Simulation summary

gas-phase reaction of WOF₄ with (CH₃)₃CNH₂ giving WO((CH₃)₃CNH)F₃ and HF; ωB97M-V//ωB97X-D3(BJ); Eckart κ(T) for the highest transition state at T = 100 °C: 1; Eckart κ(T) for the highest transition state at T = 200 °C: 1; Eckart κ(T) for the highest transition state at T = 300 °C: 1; Eckart κ(T) for the highest transition state at T = 400 °C: 1